At the r²SCAN level, LaY₂Rh₃ (P3̄m1) shows a mean interband ε2 from 800 to 2500 nm of 34.
At the r²SCAN level, K₃ScPu₂O₉ (P3̄m1) shows a magnetic moment of 0.0 μB per atom.
According to r²SCAN, Eu₃TiO₆ (Cmc2₁) has a states at the Fermi level per eV per atom of its element (Eu 5d) of 0.045, a states at the Fermi level per eV per atom of its element (Eu 4f) of 3.14, a states at the Fermi level per eV per atom of its element (Ti 3d) of 0.035 and a states at the Fermi level per eV per atom of its element (O 2p) of 0.084.
According to r²SCAN, Y3Au2Ga4 (C2/m) has a formation energy of -0.8 eV per atom.
At the r²SCAN level, Ni₅S₄ (I4̄2m) shows a reflectance (450 nm) of 47 %, a reflectance (550 nm) of 55 %, a reflectance (633 nm) of 57 % and a reflectance (650 nm) of 59 %.
At the r²SCAN level, Y2RhSbO7 (Imma) shows a nearest neighbours (Sb–O) of 1.98 Å, a nearest neighbours (Rh–O) of 2.05 Å and a nearest neighbours (Y–O) of 2.18 Å.
According to r²SCAN+U, CsFeO₄ (Pnma) has an other spins edge below the valence band top of 0.72 eV and an other spins edge above the conduction band bottom of 0.75 eV.
According to r²SCAN, RhZn₇ (Fm3̄m) has an elastic constant (C11) of 155 GPa, an elastic constant (C12) of 108 GPa and an elastic constant (C44) of 69.7 GPa.